Simulation summary

Compound	Symmetry	Case	Functional	Remark	Result
NbBC	P-6m2, no. 187	-	GGA-PBEsol	-	atomic volume 9 Å³ per atom
BeCd3Te4	I-42m	-	GGA-PBEsol	-	computed band gap 1.2 eV
AgCu<sub>2</sub>I<sub>4</sub>	P-42m, no. 111	Cd at the Cu position (Cd<sub>Cu</sub>), substituted fraction x = 1/8	r2SCAN+D3(BJ)-ATM	-	electronic DOS in a window of about ±0.4 eV centered on the Fermi energy 0.679 states/eV per atom
L12 AgCu<sub>3</sub>	-	-	r²SCAN	-	electronic DOS in a window of about ±0.2 eV centered on the Fermi energy 0.296 states/eV per atom
Na4C4P3N	Fmm2	-	GGA-PBEsol	doubtful: the cell and its end members may not have kept one structure	energy of mixing ΔE<sub>mix</sub> (reference states: NaCN and NaCP, both in space group Pmmn) 46.60 meV per atom
heterogenite-3R (HCoO<sub>2</sub>)	-	(10-10) facet, 6.6 Å slab	r2SCAN+rVV10	-	surface energy σ 2.9 J m⁻²
Hf<sub>3</sub>Cr<sub>2</sub>C<sub>2</sub>N<sub>3</sub>	R3m, no. 160	S at the N position (S<sub>N</sub>) (site 1 of 3), substituted fraction x = 1/12	HISS	doubtful	cell spin magnetic moment 21.69 Bohr magnetons
ordered In<sub>0.75</sub>Ga<sub>0.25</sub>S	Pm, no. 6	neutral vacancy on the In sublattice (V<sub>In</sub>) (site 1 of 3), relative to the pure elements, supercell of 32 atoms	HSE06	doubtful: it includes the strain energy of another functional's geometry	energy of formation 3.9 eV
SrCa<sub>8</sub>Bi<sub>6</sub>	R-3, no. 148	(0001) facet, 14.5 Å slab	HSE06	-	computed smallest valence-to-conduction band gap at the same k-point 1.543 eV
rutile tin(IV) oxide	-	Ir at the Sn position (Ir<sub>Sn</sub>), substituted fraction x = 1/8	LDA	-	cell spin magnetic moment 1 Bohr magnetons; maximum local spin moment 0.601 Bohr magnetons
Fe4Co3	R-3m	(0001) surface, 17.0 Å film	r2SCAN+rVV10	-	magnetization M 2.4 μ_B/atom
IrRhIn<sub>2</sub>	Fm-3m, no. 225	(110) facet, 9.1 Å slab	PET-MAD-S 1.6 (machine-learned potential)	-	surface energy σ 1.3 J m⁻²
high-pressure orthorhombic iron tetraphosphide	-	(110) facet, 8.9 Å slab	HISS	-	CBM depth below vacuum 4.0 eV
VIrRh<sub>2</sub>	P4/mmm, no. 123	neutral C interstitial (C<sub>i</sub>), relative to the pure elements, supercell of 32 atoms	GGA-PBEsol	-	energy of formation 1.2 eV
K<sub>2</sub>ScSbTe<sub>4</sub>	P2/m, no. 10	-	r²SCAN	-	atomic volume 34 Å³ per atom
LaRu<sub>2</sub>SiAs	I4mm, no. 107	(100) facet, 12.6 Å slab	r²SCAN	-	average nearest-neighbor distance 2.503 Å; distance between the top and bottom atomic planes of the slab 10.85 Å; min. internuclear distance 2.276 Å